Computed values

Rb3AmO4 (P2/c) by r2SCAN -> onset of opposite-spin states below the top of the valence band 1.01 eV, width of the fully spin-polarized energy window above the CBM 2.24 eV
Cs2 Mn1 S4 V1 (Fddd) by r2SCAN+rVV10 -> onset of opposite-spin states below the top of the valence band 0.54 eV, width of the fully spin-polarized energy window above the CBM 0.67 eV
Cu1 Ga1 Mn1 O4 (P4122) by r2SCAN+U -> onset of opposite-spin states below the top of the valence band 0.35 eV, width of the fully spin-polarized energy window above the CBM 1.26 eV
Cu2 Mg1 Mn3 O8 (P4332) by r2SCAN+U -> onset of opposite-spin states below the top of the valence band 0.29 eV, width of the fully spin-polarized energy window above the CBM 1.08 eV
CeY2In3Te6 (C2/m) by r2SCAN+rVV10 -> onset of opposite-spin states below the top of the valence band 0.20 eV, width of the fully spin-polarized energy window above the CBM 0.09 eV
Ag1 Mn1 Rb2 S4 (Fddd) by r2SCAN+rVV10 -> onset of opposite-spin states below the top of the valence band 0.08 eV, width of the fully spin-polarized energy window above the CBM 1.02 eV
Br8 In5 Mn1 (R3m) by r2SCAN+U+rVV10 -> onset of opposite-spin states below the top of the valence band 0.19 eV, width of the fully spin-polarized energy window above the CBM 1.91 eV
TlBaCrCl6 (P-31c) by r2SCAN+U+rVV10 -> onset of opposite-spin states below the top of the valence band 0.01 eV, width of the fully spin-polarized energy window above the CBM 1.28 eV
Ce2 O2 Se2 V1 (C2/m) by r2SCAN -> onset of opposite-spin states below the top of the valence band 1.90 eV, width of the fully spin-polarized energy window above the CBM 0.08 eV
Br6 In1 Pb1 Pu1 (P-31c) by r2SCAN+U -> onset of opposite-spin states below the top of the valence band 0.23 eV, width of the fully spin-polarized energy window above the CBM 1.62 eV
O24 P6 Ta3 W1 (R3) by r2SCAN+U -> onset of opposite-spin states below the top of the valence band 2.67 eV, width of the fully spin-polarized energy window above the CBM 0.02 eV
Rb2 S8 U3 Zn1 (R3m) by r2SCAN+rVV10 -> onset of opposite-spin states below the top of the valence band 1.66 eV, width of the fully spin-polarized energy window above the CBM 0.90 eV
Eu1 I6 Sn2 (R-3m) by r2SCAN+rVV10 -> onset of opposite-spin states below the top of the valence band 1.80 eV, width of the fully spin-polarized energy window above the CBM 0.00 eV
In2TiCl5 (Cm) by r2SCAN+U+rVV10 -> onset of opposite-spin states below the top of the valence band 0.64 eV, width of the fully spin-polarized energy window above the CBM 0.58 eV
In1 Nb4 Se4 Te4 (R3m) by r2SCAN+rVV10 -> onset of opposite-spin states below the top of the valence band 0.18 eV, width of the fully spin-polarized energy window above the CBM 0.07 eV
Al1 Co1 Ti1 V1 (F-43m) by r2SCAN -> onset of opposite-spin states below the top of the valence band 0.39 eV, width of the fully spin-polarized energy window above the CBM 0.03 eV
B1 Gd1 O5 Si1 (P31) by r2SCAN -> onset of opposite-spin states below the top of the valence band 0.01 eV, width of the fully spin-polarized energy window above the CBM 1.60 eV
Cu1 Gd2 O14 S2 Te2 (P-1) by r2SCAN+U -> onset of opposite-spin states below the top of the valence band 0.14 eV, width of the fully spin-polarized energy window above the CBM 1.97 eV
Al1 F6 Ni1 Tl1 (P312) by r2SCAN+U -> onset of opposite-spin states below the top of the valence band 0.19 eV, width of the fully spin-polarized energy window above the CBM 0.58 eV
alpha-GdB3O6 by r2SCAN -> onset of opposite-spin states below the top of the valence band 0.10 eV, width of the fully spin-polarized energy window above the CBM 1.57 eV
Ca1 F6 Mn1 Rb2 (Fm-3m) by r2SCAN+U -> onset of opposite-spin states below the top of the valence band 3.10 eV, width of the fully spin-polarized energy window above the CBM 0.30 eV
MgMnFeO4 (P4122) by r2SCAN+U -> onset of opposite-spin states below the top of the valence band 0.68 eV, width of the fully spin-polarized energy window above the CBM 2.25 eV
Cd1 Mg2 O6 Pu1 (R3) by r2SCAN+U -> onset of opposite-spin states below the top of the valence band 0.58 eV, width of the fully spin-polarized energy window above the CBM 0.72 eV
In6 O12 Pu1 (R-3) by r2SCAN+U -> onset of opposite-spin states below the top of the valence band 0.61 eV, width of the fully spin-polarized energy window above the CBM 0.70 eV
Ca1 F6 V1 (P-1) by r2SCAN+U -> onset of opposite-spin states below the top of the valence band 2.72 eV, width of the fully spin-polarized energy window above the CBM 0.73 eV
KNiAl2(PO4)3·2H2O (C2/c) by r2SCAN+U -> onset of opposite-spin states below the top of the valence band 0.08 eV, width of the fully spin-polarized energy window above the CBM 0.84 eV
Na2Tl2CoF6 (C2/m) by r2SCAN+U -> onset of opposite-spin states below the top of the valence band 0.40 eV, width of the fully spin-polarized energy window above the CBM 0.02 eV
PbEuI4 (C2/m) by r2SCAN+rVV10 -> onset of opposite-spin states below the top of the valence band 2.32 eV, width of the fully spin-polarized energy window above the CBM 0.02 eV
Ag2SnF7 (C2/c) by r2SCAN -> onset of opposite-spin states below the top of the valence band 0.23 eV, width of the fully spin-polarized energy window above the CBM 2.11 eV
Cl8 Na2 Np1 Pu1 (P2/m) by r2SCAN+U -> onset of opposite-spin states below the top of the valence band 0.56 eV, width of the fully spin-polarized energy window above the CBM 1.29 eV
Br6 Sn2 V1 (P21/c) by r2SCAN+U+rVV10 -> onset of opposite-spin states below the top of the valence band 0.98 eV, width of the fully spin-polarized energy window above the CBM 0.06 eV
YCrBr6 (C2) by r2SCAN+U+rVV10 -> onset of opposite-spin states below the top of the valence band 0.08 eV, width of the fully spin-polarized energy window above the CBM 1.41 eV